{"compound": "Mg4P6ON12", "space_group": "I-43m, no. 217", "method": "r2SCAN", "formation energy [eV/atom]": -1.1}